crystal  symmetry  system  method  density of electronic states g(E) within roughly 0.4 eV on either side of the Fermi level [states/eV per atom]
MoWPt₄Si₆  Pm  -  HSE06 hybrid DFT  0.150
MgScAu  P6̄2m  -  DFT-LDA  0.843
BaNi₃Zn₂  P6/mmm  -  DFT (PBEsol)  0.507
NbPt₁₂Al₃  P4/mmm  In-on-Al substitution (site 2 of 2), 1 in every 6 substituted  r2SCAN+SOC  0.444